Simulation summary

We ran r2SCAN+rVV10 on the band of the scissor of CH2 bonded to two C (mixed with the antisymmetric deformation of CH3 bonded to C; one mode per cell) at the reacting site after the step O-H* + O-Si(nPr)Cl2* → (O)2Si(nPr)Cl* + HCl (earlier: Si(nPr)Cl3 binds at O-H and loses Cl as HCl) on amorphous SiO₂ surface model (OH coverage = 4.1 nm⁻²) (1.5 nm² cell) (remark: one small patch, and a learned potential made the glass; the product may have lower forms) and found that its relative weight of the specified vibration in the band is 65 %.
When the band of the torsion of NH2 bonded to Hf (mixed with the wag of NH2 bonded to Hf; one mode per cell) at the reacting site before the step N-HfCl(NH2)2* + NH3 → N-Hf(NH2)3* + HCl (earlier: HfCl4 binds at N-H and loses Cl as HCl, then NH3 replaces the grafted group's Cl with NH2, releasing HCl (twice)) on β-Si₃N₄(0001) with 6.0 NH₂/nm² and 6.0 NH/nm² (1.5 nm² cell) is calculated with r2SCAN+rVV10 (remark: less sure, as it couples to atoms that were held), the relative weight of the specified vibration in the band is 39 %.
When the band of the rock of CH3 bonded to N (mixed with the antisymmetric deformation of CH3 bonded to N; the higher in wavenumber of 2 such; 4 modes per cell) at the reacting site after the step Ti(NMe2)4 → Ti(NMe2)3* + NMe2* on Ru(0001), with a quarter layer of O in hcp hollows (2×2) (1.0 nm² cell) is calculated with r2SCAN+rVV10 (remark: the product may have lower forms), the relative weight of the specified vibration in the band is 73 %.
We ran r2SCAN+rVV10 on the band of the rock of NH2 bonded to Mo and N (mixed with the twist of NH2 bonded to Mo and N; bend of NH bonded to two Mo and N; one mode per cell) at the reacting site after the step N2H4 → NHNH2* + H* (N2H4 dissociates at a bond to H) on Mo(110), with half a layer of O in threefold hollows (2×1) (1.1 nm² cell) (remark: the product may have lower forms) and found that its relative weight of the specified vibration in the band is 58 %.
We ran r2SCAN+rVV10 on the band of the antisymmetric deformation of GeH3 bonded to Sn (mixed with the antisymmetric deformation of GeH3 bonded to Si; 2 modes per cell) at the reacting site after the step Ge2H6(g) → GeH3* + GeH3* (at the two atoms of one dimer (bare Si and bare Sn)) on Si(001)-(2×1) surface terminated with hydrogen except at the reaction site (2.4 nm² cell) (remark: the product may have lower forms) and found that its relative weight of the specified vibration in the band is 70 %.